First-principles data

w-Al0.75Sc0.25N with mutually compensating cation and nitrogen vacancies (4.17% and 4.17% of the respective sublattices), stress-free, one quasi-random Al34Sc12N46 cell
functional: DFT-PBEsol
remark: the same calculation in r2SCAN+rVV10 missed its lab check
electronic dielectric constant in the basal plane: 5.23
ion-clamped dielectric constant parallel to c: 5.45

homogeneous gas reaction in which SiH2I2 and AlCl3 swap ligands to yield SiHClI2 and AlHCl2
functional: PBE0-D3(BJ)//ωB97X-D3(BJ)
remark: not checked against measurements
ΔrH(298 K): 56.0 kJ/mol

α-Al2O3(0001) (hydroxylated, bridging OH: 15.3 nm⁻²), band of the Mo-O stretch of O bonded to Al and Mo (mixed with the bend of OH bonded to Mo; one mode per cell) at the reacting site after the step O-MoF5* + H2O → O-MoF4(OH)* + HF (earlier: MoF6 binds at O-H and loses F as HF), 1.4 nm² cell
functional: rev-vdW-DF2
remark: not checked against measurements; the product may have lower forms
out-of-plane IR intensity per cell: 130 km/mol

second transition state in the aqueous cleavage of the B-O bond of [B(OH)2F-OSiH3]⁻ (a cluster model of borosilicate glass) by OH⁻, 3 further explicit waters, etchant at 1 mol/L, dissociative path; at this point: B-O forms and 2 H transfers
functional: ωB97M-V/SMD//B3LYP-D4
remark: continuum solvation is poor at so high a charge
q_IAO(central B): 0.97 e
IAO-derived partial atomic charge on the O being displaced: -1.05 e
Wiberg bond index (WBI) for the incipient B–O bond: 0.28

SbF2⁺ + F + 2e⁻ channel in electron ionization of gaseous SbF3
functional: CCSD(T)//ωB97X-D3(BJ)
remark: not checked against measurements
thermodynamic energy threshold E_thr at 0 K: 13.64 eV

dissociation of Ir(acac)(CO)* into Ir(CO)* and acac* on the Ir(211) surface, acac: acetylacetonate
functional: RPBE//rev-vdW-DF2
remark: the barrier may be too low, as DFT didn't follow the whole path
forward activation barrier from the adsorbed reactant: 0.07 eV

amorphous Si2N2O with NH2, OH and NH surface densities of 1.7, 3.4 and 3.4 nm⁻², respectively, etch step (*NH)2(*O)Si(OH) + HCl(g) → (*NH)2(*O)SiCl + H2O(g) (HCl replacing OH), at the Si that starts bonded to O at 1.62, O at 1.66, N at 1.70 and N at 1.73 Å, whose 1.62 Å bond breaks, 1.18 nm² cell
functional: r2SCAN+rVV10
remark: one patch of a glass that a learned potential made; one site of one small amorphous model; the surface is metastable, as it has a lower form; so low a frequency is only rough
transition-state imaginary frequency ν‡ (lower limit): 150 cm^-1

elementary step C2* → 2C* on aluminum-terminated Al3Ti(110)
functional: harmonic transition-state theory on RPBE//rev-vdW-DF2
remark: the saddle has no imaginary mode on a rigid slab
log10 of the forward rate constant in s⁻¹ at 200 °C: -3.0
log10 of the forward rate constant in s⁻¹ at 300 °C: -0.3
log10 of the forward rate constant in s⁻¹ at 400 °C: 1.6
base-10 logarithm of the per-site reverse rate constant in s⁻¹ at 300 °C and unit coverages: 7.3

Si-terminated IrSi(011) with adsorbed cyclo[CH(SiCl)CHCHCHCH] (axes b < a < c)
functional: r2SCAN+rVV10//rev-vdW-DF2
remark: the same calculation in rev-vdW-DF2 missed its lab check
formation energy referenced to gas-phase HCl, SiH4, CH4 and H2: 2.93 eV

gas-phase dissociative ionization e⁻ + TiMeF → TiF + CH3⁺ + 2 e⁻
functional: CCSD(T)//ωB97X-D3(BJ)
remark: not checked against measurements
thermodynamic energy threshold E_thr at 0 K: 12.66 eV

Si (space group Fd-3m), Fe_i at the core of the undissociated 60° dislocation, Burgers vector 1/2⟨110⟩, line along ⟨110⟩, glide plane (111), core structure: glide set, with a 5/7 ring and its core atoms paired along the line, one defect per 15.4 Å of line
functional: DFT-r2SCAN
remark: this method missed its lab check; an electronic state is unsure
binding energy to the dislocation in charge state 0 (positive = attractive): 0.30 eV

the aqueous cleavage of the Si-O bond of Si(OSiH3)2(NH2)-OSiH3 (a cluster model of silicon oxynitride) by water (helped by H3PO4), 3 further explicit waters, etchant at 1 mol/L, associative path
functional: ωB97M-V/C-PCM//B3LYP-D4
remark: this method missed its lab check; the change with temperature is unreliable
lg(k/s⁻¹) per bond from Eyring theory at 80 °C and c(etchant) = 1 mol/L: 5.3
lg(k/s⁻¹) per bond from Eyring theory at 160 °C and c(etchant) = 1 mol/L: 4.7

dissociative electron attachment to gas-phase MoF4(NH2) yielding MoF3(NH2)⁻ + F
functional: PBE0-D3(BJ)//ωB97X-D3(BJ)
remark: not checked against measurements
thermodynamic energy threshold E_thr at 0 K: 3.04 eV

clean (111) surface of copper, C atom (bonded to 3 H and C) of intact adsorbed BuOH, coverage 1.14 per nm²
functional: RPBE ΔSCF on r2SCAN+rVV10 geometries
remark: not checked against measurements; the hole is probably overscreened in this small cell
core-level C 1s binding-energy shift (relative to C bonded to 3 H and C in gaseous BuOH, after adding the adsorbate-free surface's work function): -1.08 eV

the reaction Me-amd* → CH3CNCH3* + CH3N* on Al-terminated θ-CuAl2(001), Me-amd: N,N'-dimethylacetamidinate
functional: rev-vdW-DF2
remark: this method missed its lab check
forward activation barrier from the adsorbed reactant: 0.47 eV

amorphous In-Ga-Zn oxide (In:Ga:Zn = 5:1:6), O atom (bonded to 1 In and 3 Zn; to 1 In and 2 Zn without the defect; 3.10 Å from the defect) at an O vacancy (charge 0; the missing O was bonded to 2 In and 2 Zn; nearest metals Zn at 1.7 Å, In at 1.8 Å, In at 2.0 Å, Zn at 2.4 Å and Zn at 3.1 Å)
functional: DFT-r2SCAN
remark: such values missed their lab check; a learned potential made the glass
¹⁷O QCC (C_Q): 3.96 MHz
quadrupole asymmetry parameter η: 0.64

α-quartz SiO2 (space group P3_221), C(Si)–H(i) center, charge 0, spin 1/2, about C1 symmetry, nucleus: H with 1 O at 0.96 Å, part of the defect, 2.52 Å from the atom with the most spin
functional: r2SCAN on HSE06 geometries
remark: this charge is never the stable one
¹H isotropic hyperfine coupling constant: -0.09 MHz
¹H anisotropic hyperfine constant b (A∥ = a + 2b): 2.67 MHz
Voronoi atomic spin population ρ: 0.006 electrons

extra zinc atom in fluorosilicate glass (SiOF) with F content of 7%, charge +1, Fermi level at mid-gap, mean over cells' lowest sites
functional: HSE06 on r2SCAN geometries
remark: not checked against measurements; the glass is a bond-switching model
E_sol (ref. free Zn atom): 0.72 eV

InGaZnO4 in a low-density amorphous state at 5.53 g/cm³, Ga atom (bonded to 5 O at 1.88 to 2.02 Å), defect-free, quenched sample 8
functional: r2SCAN with semicore states
remark: such values missed their lab check; a learned potential made the glass
C_Q(⁷¹Ga): -14.8 MHz

CaTiO3 crystallized in a perovskite lattice, (001) film clamped to the lattice of SrVO3, space group P21/m
functional: r2SCAN+rVV10
remark: not checked against measurements
energy of the strained cell relative to the stress-free cell: 1.3 meV per formula unit
mean in-plane stress (positive for tension): 1.1 GPa
biaxial misfit strain (+ tensile, − compressive): 0.25 %

gas-phase ion-pair formation e⁻ + Si(NEtMe)(OMe)2 → Si(OMe)2⁺ + NEtMe⁻ + e⁻
functional: PBE0-D3(BJ)//ωB97X-D3(BJ)
remark: not checked against measurements
thermodynamic energy threshold E_thr at 0 K: 9.88 eV

bare tungsten(110), reaction [C4H7O]* + Hf(NMe2)4 → NMe2* + [C4H7O]Hf(NMe2)3* (Hf(NMe2)4 = tetrakis(dimethylamido)hafnium) at a full inhibitor layer of butanal (bound by butanal → C4H7O* + ½ H2; 4.0 per nm²), 1.48 nm² cell
functional: optB88-vdW//r2SCAN+rVV10
remark: not checked against measurements; from a constrained structure, not a true saddle
ΔE‡ relative to the separated reactants: 3.26 eV
activation energy from the adsorbed state: 4.17 eV

C (space group Fd-3m), point defect Pd(C), charge +1, 1 unpaired electron, no free-carrier scattering, 1e20 defects/cm³
functional: r2SCAN + T-matrix and Boltzmann transport
remark: this method missed its lab check on dopants that give free carriers; leaves out scattering by the defect's spin or reorientation; rough, as its spin state depends on the k-points
avg. phonon-defect relaxation rate 1/τ_def (f = 4 THz): 220 ns⁻¹
avg. phonon-defect relaxation rate 1/τ_def (f = 6 THz): 440 ns⁻¹
avg. phonon-defect relaxation rate 1/τ_def (f = 8 THz): 58 ns⁻¹
avg. phonon-defect relaxation rate 1/τ_def (f = 12 THz): 100 ns⁻¹
avg. phonon-defect relaxation rate 1/τ_def (f = 16 THz): 150 ns⁻¹
avg. phonon-defect relaxation rate 1/τ_def (f = 24 THz): 120 ns⁻¹

CoWB (space group Pnma), r2SCAN structure, axes b < a < c
functional: r2SCAN + SOC + Boltzmann transport with a constant relaxation time
remark: the same calculation in r2SCAN missed its lab check on Hall coefficients for a constant mean free path
ordinary Hall coefficient R0 at 295 K in a weak field parallel to a (negative for electron-like carriers): 3.99 ×10⁻¹⁰ m³/C
ordinary low-field Hall coefficient RH for B ∥ b at 295 K (negative for electrons): 9.70 ×10⁻¹⁰ m³/C
low-field ordinary RH (295 K, H ∥ c): -16.6 ×10⁻¹⁰ m³/C
ordinary Hall effect (OHE) coefficient averaged over orientations at 295 K (weak field, negative for electrons): -0.958 ×10⁻¹⁰ m³/C